Simulation summary

compound  space group  system  method  remark  result
α-Al2O3  R-3c  Ge on Al's site next to a vacancy of O, in its lowest form at each charge  HSE06  the supercell may bias an open shell's anisotropy; not checked against measurements  rate of change of formation energy with (001) in-plane biaxial tensile strain at charge 0 -124 meV/%; dE_f/dε for uniaxial stress ∥ [100] (ε > 0 in tension, q = 0, min. over orientations) -62 meV/%; dE_f/dε for uniaxial stress ∥ [100] (ε > 0 in tension, q = 0, max. over orientations) -15 meV/%
dissociation of adsorbed NbI4 into NbI3* and I* on Si-terminated NbSi2(10-12)  -  -  optB88-vdW//rev-vdW-DF2  this method puts whole depositions too far uphill; the surface itself rearranges  ΔE_rxn (species adsorbed separately) -0.45 eV
the gas-phase silylation MoO2Cl2 + SiH4 → MoO2(SiH3)Cl + HCl  -  -  ωB97X-D3(BJ)  -  H-Cl bond length in the second product (bond formed by the reaction) 1.28 Å; Mayer bond order of the new H-Cl bond in the second product 0.99
dissociation of adsorbed TaNI2 into adsorbed TaI2 and adsorbed N on the N-terminated (10-11) surface of ε-TaN  -  -  RPBE//rev-vdW-DF2  this method puts whole depositions too far uphill  ΔE_rxn (species adsorbed separately) 1.18 eV